Within transition-state theory on HSE06-D3(BJ)//r2SCAN+rVV10, the reaction O-H* + Ta(NMe2)5 → O-Ta(NMe2)4* + HNMe2 (Ta(NMe2)5 = pentakis(dimethylamido)tantalum) at a full inhibitor layer of acetic acid (bound by AcOH + OH* → C2H3O2* + H2O; 3.4 per nm²), less one molecule per cell, on amorphous SiO2 with 4.1 OH per nm² (1.45 nm² cell, gas at 10 Pa) (remark: not checked against measurements; from a constrained structure, not a true saddle; one patch of a glass that a learned potential made; the slab has a lower form; with estimated vibrations) is found to have a lg(r_net / s⁻¹) per site, competing pathways excluded, T = 150 °C of -1.7, a lg(r_net / s⁻¹) per site, competing pathways excluded, T = 250 °C of -2.2 and a lg(r_net / s⁻¹) per site, competing pathways excluded, T = 350 °C of -2.5.
Within transition-state theory on optB88-vdW//r2SCAN+rVV10, the reaction Ru(dmbd)(CO)3 → C9H9O3Ru* + H* (by C-H scission, on the surface's metal atoms; Ru(dmbd)(CO)3 = tricarbonyl(2,3-dimethylbutadiene)ruthenium) on Mo(110), with half a layer of O in threefold hollows (2×1) (1.12 nm² cell, gas at 10 Pa) (remark: r2SCAN+rVV10 missed its lab check on sticking probabilities; assumes that the H is carried off; includes a rearrangement of the surface; with estimated vibrations) is found to have a lg(r_net / s⁻¹) per site, competing pathways excluded, T = 150 °C of -8.0, a lg(r_net / s⁻¹) per site, competing pathways excluded, T = 250 °C of -4.0, a lg(r_net / s⁻¹) per site, competing pathways excluded, T = 350 °C of -2.8 and a lg(r_net / s⁻¹) per site, competing pathways excluded, T = 450 °C of -2.9.
The reaction Ru(EtCp)2 → C14H17Ru* + H* (by C-H scission; Ru(EtCp)2 = bis(ethylcyclopentadienyl)ruthenium) at a full inhibitor layer of (dimethylamino)trimethylsilane (bound by SiMe3(NMe2) → SiC5H14N* + ½ H2; 2.0 per nm²), less one molecule per cell, on bare Co(0001) slab (1.47 nm² cell, gas at 10 Pa) was studied in transition-state theory on optB88-vdW//r2SCAN+rVV10 (remark: not checked against measurements; assumes that the H is carried off; the top may be a constrained point on the way into the layer; with estimated vibrations), where its lg(r_net / s⁻¹) per site, competing pathways excluded, T = 150 °C equals -0.5, its lg(r_net / s⁻¹) per site, competing pathways excluded, T = 250 °C equals 1.2 and its lg(r_net / s⁻¹) per site, competing pathways excluded, T = 350 °C equals 0.9.
The reaction [C6H6N]* + RuCp2 → C5H5* + [C6H6N]Ru(C5H5) (RuCp2 = bis(cyclopentadienyl)ruthenium) at a full inhibitor layer of aniline (bound by aniline → C6H6N* + ½ H2; 4.5 per nm²), less one molecule per cell, on clean (100) surface of TiN (1.78 nm² cell, gas at 10 Pa) was studied in transition-state theory on rev-vdW-DF2//r2SCAN+rVV10 (remark: not checked against measurements; from a constrained structure, not a true saddle; the final products' energy is unknown; with estimated vibrations), where its lg(r_net / s⁻¹) per site, competing pathways excluded, T = 150 °C equals -46.2, its lg(r_net / s⁻¹) per site, competing pathways excluded, T = 250 °C equals -37.0 and its lg(r_net / s⁻¹) per site, competing pathways excluded, T = 350 °C equals -30.9.
Within transition-state theory on r2SCAN+rVV10, the reaction [C4H12NSi]H* + MoCl5 → [C4H12NSi]MoCl4* + HCl at a full inhibitor layer of bis(dimethylamino)dimethylsilane (bound by SiMe2(NMe2)2 + 2 H* → SiC4H13N* + C2H7N; 2.0 per nm²), less one molecule per cell, on amorphous WO3 with an OH density of 4.1 nm⁻², as a model of native W oxide (1.46 nm² cell, gas at 10 Pa) (remark: not checked against measurements; from a constrained structure, not a true saddle; one patch of a glass that a learned potential made; with estimated vibrations) is found to have a lg(r_net / s⁻¹) per site, competing pathways excluded, T = 250 °C of -20.8, a lg(r_net / s⁻¹) per site, competing pathways excluded, T = 400 °C of -13.5 and a lg(r_net / s⁻¹) per site, competing pathways excluded, T = 550 °C of -10.8.
Within transition-state theory on rev-vdW-DF2//r2SCAN+rVV10, the reaction OH* + BuSH → SBu* + H2O (BuSH = butanethiol) on Si0.5Ge0.5(100), with OH on each dimer's Si and H on its Ge, on alternate sides of the row (1.22 nm² cell, gas at 10 Pa) (remark: this method missed its lab check on sticking probabilities; one random arrangement of the alloy; with estimated vibrations) is found to have a lg(r_net / s⁻¹) per site, competing pathways excluded, T = 150 °C of -10.0, a lg(r_net / s⁻¹) per site, competing pathways excluded, T = 250 °C of -8.4, a lg(r_net / s⁻¹) per site, competing pathways excluded, T = 350 °C of -7.2 and a lg(r_net / s⁻¹) per site, competing pathways excluded, T = 450 °C of -6.4.
The reaction tBuCOOH → C5H9O2* + H* (by C-H scission; tBuCOOH = pivalic acid) on bare Ru(0001) slab (1.01 nm² cell, gas at 10 Pa) was studied in transition-state theory on rev-vdW-DF2//r2SCAN+rVV10 (remark: this method missed its lab check on sticking probabilities; assumes that the H is carried off; with estimated vibrations), where its lg(r_net / s⁻¹) per site, competing pathways excluded, T = 150 °C equals 2.1, its lg(r_net / s⁻¹) per site, competing pathways excluded, T = 250 °C equals 1.7, its lg(r_net / s⁻¹) per site, competing pathways excluded, T = 350 °C equals 1.4 and its lg(r_net / s⁻¹) per site, competing pathways excluded, T = 450 °C equals 1.2.
The reaction O-H* + SiMe3(NMe2) → O-SiMe3* + HNMe2 (SiMe3(NMe2) = (dimethylamino)trimethylsilane) on amorphous Ta2O5 with 4.7×10¹⁴ OH/cm² (1.27 nm² cell, gas at 10 Pa) was studied in transition-state theory on ωB97M-V//r2SCAN+rVV10 (remark: r2SCAN+rVV10 missed its lab check on sticking probabilities; a lower path may exist; one patch of a glass that a learned potential made; the slab has a lower form; with estimated vibrations), where its lg(r_net / s⁻¹) per site, competing pathways excluded, T = 150 °C equals 4.3, its lg(r_net / s⁻¹) per site, competing pathways excluded, T = 250 °C equals 4.2, its lg(r_net / s⁻¹) per site, competing pathways excluded, T = 350 °C equals 3.6 and its lg(r_net / s⁻¹) per site, competing pathways excluded, T = 450 °C equals 3.1.
The reaction O-H* + HfCp(NMe2)3 → O-Hf(NMe2)3* + CpH (HfCp(NMe2)3 = (cyclopentadienyl)tris(dimethylamido)hafnium) on amorphous HfO2 with 6.7×10¹⁴ OH/cm² (1.19 nm² cell, gas at 10 Pa) was studied in transition-state theory on rev-vdW-DF2//r2SCAN+rVV10 (remark: this method missed its lab check on sticking probabilities; a higher saddle may lie on the way; crowded by its periodic images; includes a rearrangement of the surface; one patch of a glass that a learned potential made; other bonds change too; with estimated vibrations), where its lg(r_net / s⁻¹) per site, competing pathways excluded, T = 150 °C equals -2.5, its lg(r_net / s⁻¹) per site, competing pathways excluded, T = 250 °C equals -3.4, its lg(r_net / s⁻¹) per site, competing pathways excluded, T = 350 °C equals -4.0 and its lg(r_net / s⁻¹) per site, competing pathways excluded, T = 450 °C equals -4.4.
Within transition-state theory on optB88-vdW//r2SCAN+rVV10, the reaction O-H* + MoCl5 → O-MoCl4* + HCl at a full inhibitor layer of acetylacetone (enol) (bound by Hacac + OH* → C5H7O2* + H2O; 3.6 per nm²), less one molecule per cell, on amorphous Al2O3 with 7.2×10¹⁴ OH/cm² (1.11 nm² cell, gas at 10 Pa) (remark: not checked against measurements; a product has no bond to the surface, and might desorb; a surface atom is drawn up, over an unknown barrier; from a constrained structure, not a true saddle; one patch of a glass that a learned potential made; the slab has a lower form; the top may be a constrained point on the way into the layer; with estimated vibrations) is found to have a lg(r_net / s⁻¹) per site, competing pathways excluded, T = 250 °C of 1.0, a lg(r_net / s⁻¹) per site, competing pathways excluded, T = 400 °C of 0.2 and a lg(r_net / s⁻¹) per site, competing pathways excluded, T = 550 °C of -0.2.
The reaction N-[C3H7Cl2Si]* + HfCp(NMe2)3 → N-Hf(C5H5)(NMe2)2* + [C3H7Cl2Si]NMe2 (HfCp(NMe2)3 = (cyclopentadienyl)tris(dimethylamido)hafnium) at a full inhibitor layer of trichloro(propyl)silane (bound by Si(nPr)Cl3 + H* → SiC3H7Cl2* + HCl; 2.6 per nm²), less one molecule per cell, on amorphous Si3N4 with 4.3×10¹⁴ cm⁻² NH2 and 4.3×10¹⁴ cm⁻² NH (1.16 nm² cell, gas at 10 Pa) was studied in transition-state theory on HSE06-D3(BJ)//r2SCAN+rVV10 (remark: not checked against measurements; from a constrained structure, not a true saddle; its edge-sharing tetrahedra may be unusually reactive; one patch of a glass that a learned potential made; the final products' energy is unknown; the slab has a lower form; with estimated vibrations), where its lg(r_net / s⁻¹) per site, competing pathways excluded, T = 150 °C equals -45.5, its lg(r_net / s⁻¹) per site, competing pathways excluded, T = 250 °C equals -38.1 and its lg(r_net / s⁻¹) per site, competing pathways excluded, T = 350 °C equals -33.1.
Within transition-state theory on rev-vdW-DF2//r2SCAN+rVV10, the reaction [CH3O3S]* + Ru(tmm)(CO)3 → [CH3O3S]Ru(tmm)(CO)2* + CO (Ru(tmm)(CO)3 = tricarbonyl(trimethylenemethane)ruthenium) at a full inhibitor layer of methanesulfonic acid (bound by MeSO3H → CH3SO3* + ½ H2; 5.4 per nm²), less one molecule per cell, on bare Cu(111) slab (1.48 nm² cell, gas at 10 Pa) (remark: not checked against measurements; the reference layer relaxed to a lower form; with estimated vibrations) is found to have a lg(r_net / s⁻¹) per site, competing pathways excluded, T = 150 °C of -16.2, a lg(r_net / s⁻¹) per site, competing pathways excluded, T = 250 °C of -13.2 and a lg(r_net / s⁻¹) per site, competing pathways excluded, T = 350 °C of -11.2.